First-principles data

With HSE, we obtain for La substituting for C in 3C-SiC (defect charge +3, La relaxes away from the ideal site) (remark: from a small supercell, whose images affect the defect strongly) a distance from La to Si (the 2 nearest Si among the neighbors of La and of its starting site) of 2.50 Å, a stretching force constant between La and Si (the 2 nearest Si among the neighbors of La and of its starting site) of 14.1 eV/Å², a distance from La to C (the 4 nearest C among the neighbors of La and of its starting site) of 2.59 Å, a stretching force constant between La and C (the 4 nearest C among the neighbors of La and of its starting site) of 3.6 eV/Å², a distance from La to Si (the 3rd to 4th nearest Si among the neighbors of La and of its starting site) of 2.79 Å and a stretching force constant between La and Si (the 3rd to 4th nearest Si among the neighbors of La and of its starting site) of 7.8 eV/Å².